Calculated properties

Heusler AlMn2V / PBE+D3 / lattice parameter along the a axis 5.749 Å [measured: a = 5.897 Å (L2_1 Heusler, polycrystal, 298 K, annealed, X-ray diffraction)]
NaCaB5O6(OH)6·5H2O (space group P-1) / vdW-DF3-opt2 / lattice parameter along the a axis 6.577 Å / lattice parameter b 8.674 Å / lattice constant c 12.732 Å / interaxial angle alpha 105.22 degrees / unit-cell angle β 90.57 degrees / unit-cell parameter γ 108.17 degrees
trirutile zinc antimonate / r2SCAN / lattice parameter along the a axis 4.682 Å / lattice constant c 9.294 Å [measured: a = 4.67, c = 9.24 Å (ordoñezite)]
Pb3Y5 (space group P63/mcm) / rev-vdW-DF2 / lattice parameter along the a axis 9.004 Å / lattice constant c 6.595 Å